rhombohedral InGa₄As₂Sb₃ (R3m, rhombohedral), +1.5% axial strain in the [0001] direction by r2SCAN => theoretical band gap 0.00 eV
Pb2SnSeS2 (C2/c) by vdW-DF3-opt1 => theoretical band gap 0.00 eV